r²SCAN predicts that SbAl$_4$PAs$_4$ in Imm2 has a density of 3.831 g/cm³, a mean distance to the nearest neighbour of 2.474 Å, a lattice constant a of 4.025 Å, a lattice constant b of 4.029 Å, a lattice constant c of 29.95 Å and a mean distance from the Sb site to its 4 nearest neighbours of 2.803 Å.

GGA-PBEsol gives CoAu2SnIn in P3m1 a volume of 19 Å³/atom.